Calculated properties

MoO2F2 + SiCl3 → MoO2F + SiCl3F (abstraction, gas phase)
functional: r²SCAN-D4//ωB97X-D3(BJ)
remark: the same calculation in ωB97M-V missed its lab check on transition metals' reaction enthalpies
H(products) − H(reactants) at 298 K: -62.4 kJ/mol

O_i in a-In-Zn-O (In:Zn = 2:1), charge q = -1, O bound to two Zn atoms at 1.97 and 2.05 Å and one In atom at 2.16 Å
functional: r²SCAN
remark: a learned potential made the glass
atoms-in-molecules (AIM) charge on that oxygen atom: -0.97 e

a-InGaO (In:Ga = 3:1), O atom (bonded to 3 In; 2.49 Å from the defect) at an O vacancy holding two H (charge 0; as two H on metals; the missing O was bonded to 3 In and 1 Ga; nearest metals Ga at 2.1 Å, In at 2.2 Å, In at 2.2 Å, In at 2.3 Å and In at 3.6 Å)
functional: HSE06 on r²SCAN geometries
remark: such values missed their lab check; a learned potential made the glass
C_Q(¹⁷O): 4.83 MHz

gaseous BH(NMe2), name: (dimethylamido)hydridoboron
functional: G0W0@ωB97X-D3(BJ)//ωB97X-D3(BJ)
remark: not checked against measurements
electron binding energy of occupied level 13, numbered downward from the highest with degenerate levels taken together: 23.5 eV
electron binding energy of occupied level 14, numbered downward from the highest with degenerate levels taken together: 28.5 eV

adsorbate-free (111) surface of CoSi2 with Si/Co/Si as its top three atomic layers, surface Si atom (bonded to 3 Co and 2 Si, and to F of the adsorbate; 0.3 Å below the adsorbate-free surface's top heavy atom; one of 2 alike) beside intact adsorbed MoF6, at a coverage of 0.91/nm²
functional: r²SCAN ΔSCF on r²SCAN+rVV10 geometries
remark: its lab check passed, but had no case like this; partly dissociated, with a bond stretched by over 18%; at best metastable, as a reacted form is lower
Si 2p3/2 BE (vs. EF, one-point calibration to experiment): 100.15 eV
Si 2p3/2 core-level shift with respect to the substrate line: 0.76 eV
Si 2p3/2 initial-state shift vs. the substrate line: 0.64 eV
final-state component of the Si 2p3/2 CLS (referenced to the substrate line): 0.12 eV

amorphous In-Zn oxide (In:Zn = 1:2), Zn atom (bonded to 4 O; to 5 O without the defect; 3.47 Å from the defect) at interstitial H (charge -1; as a hydroxyl; nearest metals Zn at 2.3 Å, Zn at 2.4 Å, In at 2.8 Å, Zn at 3.0 Å and In at 3.0 Å)
functional: HSE06 on r²SCAN geometries
remark: such values missed their lab check; a learned potential made the glass; it may ionize in a larger cell; metals trap two of the electrons, and in HSE06 such forms are almost never as stable as charge +1; the sign means little, as η is near 1
⁶⁷Zn quadrupole coupling constant (C_Q): 21.3 MHz

rutile SnO2, nitrogen substitutional on oxygen paired with an aluminum substitutional on tin, charge +4, C1 symmetry, atom: the defect's N, with 2 O as neighbours
functional: r²SCAN
remark: the defect has a further local mode, which wasn't calculated
on-site force constant along the stiffest axis (all other atoms fixed): 49.5 eV/Å²
on-site force constant along the intermediate principal axis (all other atoms fixed): 46.2 eV/Å²
on-site IFC (softest axis, other atoms fixed): 6.47 eV/Å²

monoclinic ZrO2, missing oxygen atom paired with a scandium substitutional on zirconium, lowest formation energy configuration for each q
functional: r²SCAN
remark: the supercell may bias an open shell's anisotropy; not checked against measurements
algebraically smallest eigenvalue of Pij, the elastic dipole tensor, in the 0 charge state (positive if the crystal expands): -4.7 eV
intermediate eigenvalue of the elastic dipole tensor in charge state 0 (positive for lattice expansion): -1.9 eV
maximum eigenvalue of the elastic dipole tensor Pij for q = 0 (positive = expansive): -0.1 eV

ZrSiO4 (I41/amd), La on Zr's site next to N on O's site, charge 0, spin 1, about Cs symmetry
functional: PBEsol on HSE06 geometries
remark: the ground state is unsure
sum of La atomic spin populations: 0.03 electrons
sum of N atomic spin populations: 1.51 electrons
sum of O atomic spin populations: 0.48 electrons
sum of Si atomic spin populations: 0.00 electrons
sum of Zr atomic spin populations: -0.02 electrons

(-111) facet of monoclinic HfO2 with an added HBr loading of 0.8 per nm² on the formerly bare surface, recoil ejection of H from the surface, 1.31 nm² slab at 0 K, H launched at 5.704 eV along the outward normal from 0.39 Å below the top atom, 1 bond to substrate O, single run
functional: r²SCAN molecular dynamics
magnetization integrated over the atomic spheres of the H at 1.74 fs: 0.00 μB
magnetization integrated over the atomic spheres of the H at 4.18 fs: 0.00 μB
magnetization integrated over the atomic spheres of the H at 9.28 fs: 0.34 μB
magnetization integrated over the atomic spheres of the H at 18.51 fs: 0.38 μB

Sb monomer on Os(0001)
functional: r²SCAN+rVV10
remark: this method missed its lab check on barriers
Ea for hopping along the fast-diffusion direction: 0.232 eV

O-adsorbed Ta(110) (θ = 3.3 O/nm², initially adsorbate-free surface), 0.92 nm² surface cell
functional: RPBE//r²SCAN+rVV10
remark: r2SCAN+rVV10 missed its lab check on level shifts
work function: 4.22 eV
Δφ vs. the unmodified surface: -0.41 eV